First-principles data

We ran PBEsol ΔSCF on r2SCAN+rVV10 geometries on a surface Ti atom (bonded to 2 F and 4 O, and to N of the adsorbate; 1.3 Å below the adsorbate-free surface's top heavy atom) beside intact adsorbed pyridine on F-covered anatase TiO$_{2}$(101) surface with 5.2 nm⁻² terminal and 5.2 nm⁻² bridging F (surface concentration Γ = 0.86 nm⁻²) (remark: its lab check passed, but had no case like this; less sure, as electrons probably drifted into a level that the hole pulls down; less sure for a transition metal in a compound) and found that its binding energy offset of the titanium 2p3/2 photoemission peak from the substrate's own peak is 0.55 eV. When a Ti atom (in C6H15O3Ti; bonded to 3 O, and to 2 O of the surface) of the adsorbed product of the step O-Ti(OiPr)3* + H2O → O-Ti(OH)(OiPr)2* + iPrOH (earlier: Ti(OiPr)4 binds at O-H and loses OiPr as iPrOH) on amorphous InGaZnO$_{4}$ with 6.9 OH groups/nm² (surface concentration Γ = 0.86 nm⁻²) is calculated with r2SCAN ΔSCF on r2SCAN+rVV10 geometries (remark: not checked against measurements; one small patch, and a learned potential made the glass; the surface is metastable, as it has a lower form; the product may have lower forms; less sure for a transition metal in a compound), the core-level Ti 2p3/2 binding-energy shift (relative to Ti bonded to 4 O in gaseous Ti(OiPr)4) is -0.06 eV, the initial-state part of the Ti 2p3/2 shift (relative to Ti bonded to 4 O in gaseous Ti(OiPr)4) is 0.87 eV and the final-state (screening) part of the Ti 2p3/2 shift (relative to Ti bonded to 4 O in gaseous Ti(OiPr)4) is -0.93 eV. We ran r2SCAN ΔSCF on r2SCAN+rVV10 geometries on a Ti atom (bonded to 4 Br, and to N of the surface) of intact adsorbed TiBr4 on clean TiN(100) slab (surface concentration Γ = 0.86 nm⁻²) (remark: its lab check passed, but had no case like this; less sure for a transition metal in a compound) and found that its binding energy offset of the titanium 2p3/2 photoemission peak from the substrate's own peak is 0.00 eV, its initial-state contribution to the Ti 2p3/2 core-level shift relative to the substrate peak is 0.38 eV and its Ti 2p3/2 final-state shift vs. the substrate line is -0.38 eV. We ran RPBE ΔSCF on r2SCAN+rVV10 geometries on a surface Ti atom (bonded to 8 Si, and to F of the adsorbate; 0.2 Å above the adsorbate-free surface's top heavy atom; one of 2 alike) beside reacted SF4 (split into S (on Si and Ti), 3 × F (on Ti) and F (on Si and Ti)) on clean C54-TiSi$_{2}$(001) (surface concentration Γ = 0.64 nm⁻²) (remark: its lab check passed, but had no case like this; the thin slab distorts; the surface is metastable, as it has a lower form; other products may be lower) and found that its binding energy offset of the titanium 2p3/2 photoemission peak from the substrate's own peak is 1.06 eV.